compound; case; functional; remark; O vacancy filling energy relative to ½Cl2 (q = 0 empty, q = +1 filled, EF at the CBM, negative if exothermic) [eV]; O vacancy filling energy relative to ½Cl2 (q = +2 empty, q = +1 filled, EF at the CBM, negative if exothermic) [eV]
chlorine-on-oxygen substitutional defect in InGaZnO4 (amorphous); O site, first coordination shell in the undefected structure: 2 Ga (1.83, 1.85 Å) + 1 Zn (1.96 Å); DFT (r2SCAN); "a learned potential made the glass; not checked against measurements; one site in one model"; -2.42; -2.16